DFT results

DFT (r2SCAN) predicts that an In atom (with a share of the trapped electrons; neighbours O at 2.18, 2.19, 2.21, 2.24 and 2.40 Å; nearest metal In at 2.81 Å; 5.38 Å from the defect) at interstitial H (charge -1; as a hydroxyl; nearest metals Zn at 2.2 Å, Zn at 2.3 Å, Ga at 2.4 Å, In at 2.7 Å and In at 3.0 Å) in amorphous InGaZnO4 (remark: not checked against measurements; a learned potential made the glass; it may ionize in a larger cell; metals trap two of the electrons, and in HSE06 such forms are almost never as stable as charge +1; includes a lasting rearrangement of the glass; without the cell's charged background, about 0.2 eV higher per unit of positive charge; with the core hole its sign may differ) has an initial-state ΔBE(In 1s) vs. the In mean in the defect-free film of -0.02 eV and an initial-state In 1s core-level shift (CLS) from the same atom's binding energy in the pristine structure of 0.29 eV. rev-vdW-DF2 gives CH3CH* → CH3C* + H* on Si-terminated TiSi(210) (b < c < a) (remark: this method missed its lab check) an activation energy (E_a) relative to the adsorbed reactant state of 0.91 eV.